formula & space group & method & enthalpy of formation [eV per atom] \\
\hline
Pd2Au3In & Fddd & r2SCAN meta-GGA & -0.28 \\